| compound | case | theory | remark | result |
|---|---|---|---|---|
| vacuum-separated Hf₀.₅Zr₀.₅O₂ (100) slab containing 12 cation planes and constructed from the tetragonal structure (space group P42/nmc) | indexed on a 3.6 × 3.6 × 5.2 Å cell, Hf and Zr in alternate planes, bare | PBEsol on r2SCAN+rVV10 geometries | not checked against measurements; it may have no barrier to the lower form; only metastable | γ_surf (mean of both faces) 1.4 J/m2; E_rel (reference: bulk monoclinic P21/c) 381.8 meV per cation; absolute vacuum-level difference between the two surfaces 0.78 eV |
| freestanding ZrO₂ membrane with (001) faces and 4 cation layers, derived from the polar oIII polymorph (Pca2_1) | polar axis c, with 2 H2O taken up on each face and 1 × (H⁺ taken off on the positive face and H⁺ added on the negative face) per 27 Å² cell | one-shot HSE06 on r2SCAN+rVV10 orbitals and geometries | not checked against measurements | γ_surf (mean of both faces, relative to the crystal and free H2O at 0 K) -0.1 J/m2; relative energy ΔE taking the bulk m-phase (P21/c) and isolated H₂O at 0 K as zero 19.2 meV per cation; energy of the parent bulk crystal relative to the bulk monoclinic (P21/c) phase 62.4 meV per cation |